| Formula | Symmetry | Functional | Result |
|---|---|---|---|
| La2SiO4Te | Pbcm | DFT-r2SCAN | highest phonon frequency 953 cm-1; highest longitudinal phonon frequency at gamma 947 cm-1; mean phonon frequency 340 cm-1; Debye temperature of the mean phonon frequency 653 K; widest phonon gap 242 cm-1; zero point energy 63.3 meV/atom |
| NiGa2TeO6 | C2/c | r2SCAN+U | highest phonon frequency 782 cm-1; mean phonon frequency 360 cm-1; Debye temperature of the mean phonon frequency 690 K; widest phonon gap 30 cm-1; zero point energy 66.9 meV/atom; isochoric specific heat at 298 K 0.451 J/(g K) |
| 1T-HfS2 | P-3m1 | r2SCAN+rVV10 | highest phonon frequency 341 cm-1; mean phonon frequency 214 cm-1; Debye temperature of the mean phonon frequency 411 K; widest phonon gap 0 cm-1; zero point energy 39.9 meV/atom; isochoric specific heat at 298 K 0.278 J/(g K) |
| La3Ga5O12 | Ia-3d | DFT-r2SCAN | highest phonon frequency 698 cm-1; mean phonon frequency 339 cm-1; Debye temperature of the mean phonon frequency 650 K; widest phonon gap 0 cm-1; zero point energy 63.0 meV/atom; isochoric specific heat at 298 K 0.409 J/(g K) |